The reaction SnCl4 → SnCl3* + Cl* on amorphous SiO2 after drying, with exposed, strained Si and a free OH coverage of 1.4 per nm² (1.45 nm² cell) was studied in r²SCAN+rVV10 (remark: this method missed its lab check on barriers; an unconfirmed saddle; one patch of a glass that a learned potential made; the slab has a lower form), where its energy barrier with respect to the adsorbed state equals 0.61 eV and its ETS relative to the separated reactants equals -0.29 eV.
The reaction GeH4(g) + H* → GeH3* + H2(g) (exchange with a surface group; the molecule's Ge atom gives one of its own H atoms to the leaving group, and takes the surface's) at a surface Si atom on hydrogen-covered silicon (001)-2×1 surface with its in-plane lattice parameter changed by −1.5% (2.29 nm² cell) was studied in HSE06-D3(BJ)//r²SCAN+rVV10 (remark: not checked against measurements; a lower path may exist), where its activation energy with respect to the adsorbed reactant equals 2.17 eV, its ETS relative to separated reactants equals 1.89 eV, its Eb,rev referenced to the adsorbed products equals 2.35 eV and its ΔE‡_overall, largest rise from any state to a subsequent one, desorption step included equals 2.17 eV.